{"compound": "PbGeGa₂F₁₀", "space_group": "C2", "method": "AM05", "remark": "doubtful: it includes the strain energy of another functional's geometry", "energy of mixing from PbGaF5 and GeGaF5 in the C2/c structure [meV/atom]": 13.22}